Calculations on IrMg2Gd (space group Cmcm) with r2SCAN yield a mass density of 7.64 g cm⁻³, an E_hull (compound itself excluded from the hull) of 20 meV per atom, an atomisation energy per atom of 4.12 eV per atom and a Fermi-level density of states of 0.54 per eV per atom. Calculations on Cu2CoSc8 (space group C2/m) with r2SCAN yield a bulk modulus B0 of 71 GPa. Calculations on Nb3MnS6 (space group P6322) with r2SCAN yield a mass density of 4.73 g cm⁻³, an E_hull (compound itself excluded from the hull) of -16 meV per atom, an atomisation energy per atom of 5.35 eV per atom and a Fermi-level density of states of 0.33 per eV per atom. As measured, Nb3MnS6 (P6322) has a density of 4.78 g/cm³ (X-ray). With the study of adsorption in BEEF-vdW (on RPBE's structures), we obtain for the (101) surface of MnPt (space group P4/mmm) a standard deviation of the oxygen adsorption energy over the BEEF-vdW ensemble of 0.22 eV, a standard deviation of the nitrogen adsorption energy over the BEEF-vdW ensemble of 0.29 eV and a BEEF-vdW error estimate for the adsorption energy of nitrogen relative to that of oxygen of 0.21 eV. With r2SCAN, we obtain for Sr2CaMoO6 (space group P21/c) a ΔEf of -2.94 eV per atom. Calculations on Ag2CdGeTe4 (space group I-4) with r2SCAN+rVV10 yield a ΔEf of -0.17 eV per atom. Calculations on interstitial Cu in Al2GeO5 (space group Pnnm) with r2SCAN yield a Cu–host binding energy for a single guest atom of -3.39 eV, a partial atomic volume of a single added Cu atom of -1.9 Å3 and a change in total magnetization of the cell upon insertion of one Cu atom of 1 μ_B. With r2SCAN, we obtain for W2SmTlO8 (space group C2/c) a r2SCAN electronic dielectric constant of 4.66.